Compound & Space group & System & Theory & Remark & Hf-177 isotropic HFCC [MHz] & Axial hyperfine constant b of hafnium-177 with A∥ = a + 2b [MHz] \\
\hline
monoclinic hafnium oxide & - & nearest-neighbor V_O–Mg_Hf pair, charge -1, spin 1/2, on the O site with 3 Hf at a mean 2.08 Å, about C1 symmetry, nucleus: Hf with 6 O at 2.03 to 2.23 Å, with the most spin & r2SCAN on HSE06 geometries & hardly checked against measurements for such a metal; the orbital term is left out, and may be large; the isotropic part lacks core polarization & 230 & 14.0 \\
HfZrO4 & Pc & F on O's site, polar orthorhombic phase, Hf and Zr in alternate (001) planes, charge 0, spin 1/2, on the O site with 1 Hf and 2 Zr at a mean 2.11 Å, about C1 symmetry, nucleus: Hf with 7 O at 2.05 to 2.25 Å, 3.25 Å from the atom with the most spin & r2SCAN on HSE06 geometries & hardly checked against measurements for such a metal; the isotropic part lacks core polarization & -12.8 & 2.37 \\
zircon-type hafnium silicate & - & point defect V_Si, charge 0, spin 1, about C1 symmetry, nucleus: Hf with 8 O at 1.97 to 2.36 Å, 4.19 Å from the atom with the most spin & DD-PBE0 on HSE06 geometries & a lower, rearranged state exists; the state is in doubt; the isotropic part lacks core polarization & 5.96 & 0.61 \\